Simulation summary

Task: estimate the PBEsol result for K₂TlScCl₆ [P4/mmm].
Answer: electronic density of states near the Fermi level (within about 0.2 eV) 0.144 states/eV per atom

Task: estimate the BLYP result for BaNiGe₂ [Cmcm].
Answer: electronic density of states near the Fermi level (within about 0.2 eV) 0.665 states/eV per atom